formula, symmetry, system, theory, cell volume per atom [Å³/atom]
intermetallic Mn₂NiCo, #12, at 7.5 GPa, MACE-MPA-0 (machine-learned potential), 10.6